- a-InGaZnO4 cooled at a rate of 270 × 10¹² K/s, O atom (bonded to 3 In and 1 Zn at 2.07 to 2.24 Å), defect-free, melt-quenched sample 6: r2SCAN with semicore states (remark: such values missed their lab check; a learned potential made the glass) C_Q(¹⁷O) -3.18 MHz